Calculated properties

| crystal | space group | method | remark | energy of mixing ΔE_mix (reference states: Ba4SbTe2Cl and Ca4SbTe2Cl, both in space group I4/mmm) [meV per atom] |
|---|---|---|---|---|
| Ba2Ca2ClSbTe2 | No. 139 | LDA | doubtful: it includes the strain energy of another functional's geometry | 56.88 |